DFT results

Crystal; Space group; Case; Theory; Result
In4CuAu; P4/mmm; (110) biaxial strain, ε_∥ = +1%, ε_⊥ = 0; DFT (r2SCAN); lowest optical phonon at the zone centre (negative if imaginary) 64.83 cm⁻¹
NiTiSi; F-43m; -; DFT (LDA); lowest optical phonon at the zone centre (negative if imaginary) 312.3 cm⁻¹
RbCN; Pmmn; -; MACE-MPA-0 (machine-learned potential); lowest optical phonon at the zone centre (negative if imaginary) 40.43 cm⁻¹
SnCl3Br; Pmn21; at 3 GPa; PET-OMat-S+D3(BJ) (machine-learned potential); lowest optical phonon at the zone centre (negative if imaginary) 40.30 cm⁻¹
GaMn3Hf2; R-3m; ε_biax = +0.5% in the (0001) plane; hybrid DFT (HSE06); lowest optical phonon at the zone centre (negative if imaginary) 115.4 cm⁻¹
IrCoNi2Si2; P4mm; -; DFT (PBEsol); lowest optical phonon at the zone centre (negative if imaginary) 101.9 cm⁻¹
InB4NAs4; R3m; (10-10) biaxial strain, ε_∥ = +2.4%, ε_⊥ = 0; MACE-MPA-0 (machine-learned potential); lowest optical phonon at the zone centre (negative if imaginary) 46.91 cm⁻¹
GaIn2PSb2; P-4m2; with the lattice vectors of In2GaAsSb2; DFT (r2SCAN); lowest optical phonon at the zone centre (negative if imaginary) 36.32 cm⁻¹
Ni2PtCoFe2; P4mm; -; PET-OMat-S (machine-learned potential); lowest optical phonon at the zone centre (negative if imaginary) 75.27 cm⁻¹
HgCd5S4Te2; P3m1; -; Stillinger-Weber (force field); lowest optical phonon at the zone centre (negative if imaginary) 31.74 cm⁻¹
AlPdNb; P63/mmc; -; SevenNet-0 (machine-learned potential); lowest optical phonon at the zone centre (negative if imaginary) 47.64 cm⁻¹
Ge2BiSbSe5; Cm; uniaxially strained by +1% along [100]; SevenNet-0 (machine-learned potential); lowest optical phonon at the zone centre (negative if imaginary) -82.17 cm⁻¹
HfRu2Ge2; I4/mmm; -; PET-OMat-S (machine-learned potential); lowest optical phonon at the zone centre (negative if imaginary) 50.47 cm⁻¹
VK3O4; I-42m; -; DFT (r2SCAN); "lowest optical phonon at the zone centre (negative if imaginary) 57.32 cm⁻¹; mean electronic relative permittivity 2.480; long-wavelength refractive index (mean over directions) 1.575; birefringence (extraordinary less ordinary index) 0.000"
BiTi2Sc2Sb; I4mm; -; DFT (r2SCAN); lowest optical phonon at the zone centre (negative if imaginary) 82.08 cm⁻¹
SnMgNa2Se4; I-4; pressurized to 0.5 GPa; DFT (PBEsol); "lowest optical phonon at the zone centre (negative if imaginary) 50.11 cm⁻¹; mean electronic relative permittivity 5.374; long-wavelength refractive index (mean over directions) 2.318; birefringence (extraordinary less ordinary index) -0.020"
W3TiS6Te2; P3m1; -; rVV10; lowest optical phonon at the zone centre (negative if imaginary) 13.86 cm⁻¹
Ca3AuAl3Ge2; P-62m; -; PET-OMat-S (machine-learned potential); lowest optical phonon at the zone centre (negative if imaginary) 89.73 cm⁻¹
W4VZr; F-43m; -; DFT (PBEsol); "lowest optical phonon at the zone centre (negative if imaginary) 115.8 cm⁻¹; electron-phonon coupling constant λ 0.361; electrons' mean free path at 300 K 6.718 nm"
PbSnGe4S2Te4; Cm; ε_biax = +3% in the (001) plane; DFT (PBEsol); lowest optical phonon at the zone centre (negative if imaginary) 38.40 cm⁻¹
RuMo2V3; P4/mmm; -; PET-OMAD-S (machine-learned potential); lowest optical phonon at the zone centre (negative if imaginary) 99.49 cm⁻¹
BiSbTe3; P2/m; pressurized to 1.5 GPa; rVV10; lowest optical phonon at the zone centre (negative if imaginary) 36.94 cm⁻¹
BiCd2Ag3O6; C2/m; -; MACE-MPA-0 (machine-learned potential); lowest optical phonon at the zone centre (negative if imaginary) 33.18 cm⁻¹
GaInCu2Te4; I-42m; -; DFT (PBEsol); lowest optical phonon at the zone centre (negative if imaginary) 48.08 cm⁻¹